Calculated properties

Formula	Space group	Case	Method	Remark	Result
zinc-blende InP	-	oxygen–oxygen complex (O<sub>P</sub>–O<sub>P</sub>), charge 0, atom: P with 4 In at 2.54 to 2.74 Å, 4.3 Å from the defect	r²SCAN	-	net Bader charge on P in the ground state -0.84 e; shift in the QTAIM atomic charge of P from its value in the defect-free crystal -0.02 e
diffusion of the interstitial N along the coherent interface of C54 TiSi2(001) with O-terminated α-quartz SiO2(0001)	-	supercell of 1:1 surface unit cells, 0.1° in-plane rotation, -2.9% and -3.4% strain applied to SiO<sub>2</sub>, indexed with a < b < c	GGA-PBEsol	the same calculation in r2SCAN missed its lab check; an idealized interface	E<sub>segr</sub> vs the same defect in bulk TiSi<sub>2</sub> (<0 = bound) -2.12 eV
a-InZnO (In:Zn = 1:2)	-	O atom (bonded to 2 In and 2 Zn at 1.97 to 2.28 Å), pristine, quenched model 3	r²SCAN	such values missed their lab check; a learned potential made the glass	¹⁷O C_Q 2.67 MHz; asymmetry parameter of the nuclear quadrupole interaction 0.60
Hf1 O4 Zr1	Pc	cobalt on the hafnium site (Co<sub>Hf</sub>), polar orthorhombic phase, Hf and Zr in alternate (001) planes, charge 0, spin 5/2, about C1 symmetry, nucleus: Zr with 7 O at 2.05 to 2.29 Å, 3.65 Å from the atom with the most spin	HSE	a lower, rearranged state exists	spin density integrated over the atom's Voronoi cell 0.007 electrons; s-orbital spin population in the atom's PAW sphere 0.002 electrons; net p-electron spin within the atom's projector augmented-wave sphere 0.001 electrons; d-projected spin magnetization within the atom's PAW sphere 0.004 electrons
unpassivated surface of amorphous Al<sub>2</sub>O<sub>3</sub>	-	etch step CH2F2(g) → CH2F (on 1 Al and 1 O) + F (on 1 Al) (CH2F2 breaking its C-F bond), simulation box with 1.11 nm² in-plane area	transition-state theory on HSE06-D3(BJ)//r2SCAN+rVV10	not checked against measurements; one patch of a glass that a learned potential made	log10 reaction rate (s⁻¹ per free site, from gas, 1 Torr, 25 °C) -8.8; log10 reaction rate (s⁻¹ per free site, from gas, 1 Torr, 250 °C) -4.3; log10 reaction rate (s⁻¹ per free site, from gas, 1 Torr, 600 °C) -1.7; log₁₀ of the surface reaction rate constant k (s⁻¹) from the adsorbed state at 25 °C -8.2; log₁₀ of the surface reaction rate constant k (s⁻¹) from the adsorbed state at 250 °C 0.7; log₁₀ of the surface reaction rate constant k (s⁻¹) from the adsorbed state at 600 °C 5.5
clean anatase TiO<sub>2</sub>(101)	-	Xe atom (bonded to 2 F) of intact adsorbed XeF2, coverage = 0.86/nm2	r2SCAN on r2SCAN+rVV10 geometries	at best metastable, as a reacted form is lower	net Bader charge of the xenon atom in the ground state 1.24 e
O vacancy next to 2 N incorporated in place of 2 O near the interface of an amorphous SiO<sub>2</sub> film on amorphous InGaZnO<sub>4</sub> in model 2	-	in the amorphous SiO<sub>2</sub>, 0.4 Å away from interface 1	TASK	one site in one model; one charge is only metastable; includes a wider rearrangement of the stack; its depth differs with its charge; the same calculation in HSE06 missed its lab check	E<sub>t</sub> − E<sub>v</sub> (0/-2), a-InGaZnO<sub>4</sub> 2.87 eV
amorphous oxide with a metal composition of In:Ga:Zn = 2:3:1	-	mean spectrum of 8 random O atoms, defect-free quenched configuration #6, spectral broadening 1 eV, measured ZnO peak used as the energy calibration standard	LAK with a full core hole on r2SCAN geometries	not checked against measurements; a learned potential made the glass	absorption cross-section at the only O K-edge peak 1.06 Mb
OH-covered β-Ga<sub>2</sub>O<sub>3</sub>(010) (terminal hydroxyl density 5.8 nm⁻², bridging hydroxyl density 5.8 nm⁻²)	-	surface Ga atom (bonded to 4 O, and to O of the adsorbate; 1.9 Å below the adsorbate-free surface's top heavy atom) beside the adsorbed product of the step OH* + EtOH → OEt* + H2O, coverage = 0.73/nm2	r2SCAN on r2SCAN+rVV10 geometries	the product may have lower forms	net Bader charge of the gallium atom in the ground state 1.95 e; final-state partial charge on Ga from Bader analysis, including the charge of the core hole 2.34 e
reaction Al(N(CH3)2)(EtCp)* → Al(N(CH3)2)* + (EtCp)* on Al-terminated Ni2Al3(10-11)	-	-	optB88-vdW//rev-vdW-DF2	the same calculation in rev-vdW-DF2 missed its lab check	activation energy from the adsorbed reactant 0.47 eV
monoclinic HfO<sub>2</sub>	P2<sub>1</sub>/c	beryllium on the hafnium site (Be<sub>Hf</sub>)	DD-RSH-CAM	-	(2+/+) CTL above the VBM 1.98 eV
clean TiN(100) surface	-	surface Ti atom (bonded to 5 N, and to Cl of the adsorbate; 0.1 Å above the adsorbate-free surface's top heavy atom) beside the adsorbed product of the step TiCl4 → TiCl3* + Cl*, coverage = 0.86/nm2	r2SCAN+rVV10	not fully relaxed in its magnetic state; the product may have lower forms	smallest bonded Ti–N distance 2.06 Å; maximum Ti–N bond length 2.22 Å; distance from surface Ti to the bonded Cl atom of the adsorbate 2.33 Å
Si(100)-(2×1), with one H on each dimer atom	-	reaction Si-H* + AlMe3 → Si-Me* + AlHMe2 (ligand's swap with surface hydrogen), 1.18 nm² cell	r2SCAN+rVV10	so low a frequency is only rough	lower limit for the imaginary reaction-coordinate frequency of the activated complex 180 cm⁻¹
polar Pca2_1 HfO<sub>2</sub>(111) slab between the (0001) faces of two ruthenium electrodes shorted together	-	6 cation planes thick, hcp Ru strained to fit the film, abrupt single-domain model, polarization counted from cubic fluorite, with 1/2 O removed for each outermost cation at its top interface, polarized toward the top interface	PBEsol on r2SCAN+rVV10 geometries	not checked against measurements	top-interface CBO shift from the stoichiometric-interface value -0.42 eV
the reaction CH3C(CH)O* → CH3CCH* + O* on Co/Si-terminated CoSi2(110)	-	-	RPBE//rev-vdW-DF2	not checked against measurements	reaction energy with each species adsorbed separately -1.02 eV
Ir	Fm-3m	free-standing [111] nanowire (d = 1.52 nm), 85 atoms/cell	r²SCAN	this method missed its lab check on elements' work functions	work function 4.90 eV